[r²SCAN] W3MoN4 (space group P-6m2): energy of formation = -0.23 eV/atom
[r2SCAN+D3(BJ)-ATM] LiAgGa2S4 (space group I-4): energy of formation = -0.97 eV/atom
[PET-OMAD-S (machine-learned potential)] SrPtAl3 (space group I4mm): energy of formation = -0.66 eV/atom
[PBEsol] TiVTaC3 (space group Imm2): energy of formation = -0.72 eV/atom
[PET-OMat-S (machine-learned potential)] ZrNiAl (space group P6_3/mmc): energy of formation = -0.56 eV/atom
[LDA] Nb3VO10 (space group P1) (remark: doubtful: it includes the strain energy of another functional's geometry): energy of formation = -2.77 eV/atom
[HSE06+D3(BJ)] Bi3SbSe2Te4 (space group R3m): energy of formation = -0.27 eV/atom
[r²SCAN] InGa3Sb2As2 (space group P3m1): energy of formation = -0.29 eV/atom
[r²SCAN] NaGaSnO4 (space group I-4): energy of formation = -1.84 eV/atom
[rev-vdW-DF2] As4O7 (space group P-1) (remark: doubtful: it includes the strain energy of another functional's geometry): energy of formation = -1.21 eV/atom
[HSE06] Ta4W3 (space group I4/mmm): energy of formation = -0.08 eV/atom
[HSE06] HfAgZn (space group P4/nmm) (remark: doubtful: it includes the strain energy of another functional's geometry): energy of formation = -0.10 eV/atom
[SevenNet-l3i5 (machine-learned potential)] ScTaO4 (space group C2/m): energy of formation = -3.19 eV/atom
[BLYP] Mo2RuNi (space group Pmmm): energy of formation = 0.00 eV/atom
[r²SCAN] MgPtRhIn (space group F-43m): energy of formation = -0.68 eV/atom
[r²SCAN] BaAg2SiTeS2Se (space group Cm): energy of formation = -0.91 eV/atom
[r2SCAN+SOC] TiNb4AlC2 (space group P-6m2): energy of formation = -0.50 eV/atom
[HSE06] Ba2GeAl (space group R3m): energy of formation = -0.43 eV/atom
[r²SCAN] LiHfCu4 (space group F-43m): energy of formation = -0.09 eV/atom
[PBEsol] CsRbK2S2 (space group P4mm): energy of formation = -1.05 eV/atom
[rev-vdW-DF2] CdZn3Se3Te (space group Cm) (remark: doubtful: it includes the strain energy of another functional's geometry): energy of formation = -0.54 eV/atom
[BLYP] Ti6Fe4ZnIn (space group I4/mmm) (remark: doubtful: it includes the strain energy of another functional's geometry): energy of formation = -0.26 eV/atom
[MACE-MPA-0 (machine-learned potential)] Mg2CdZnSe4 (space group Cm): energy of formation = -0.96 eV/atom
[PBEsol] K6Cu2IBr3 (space group C2): energy of formation = -0.94 eV/atom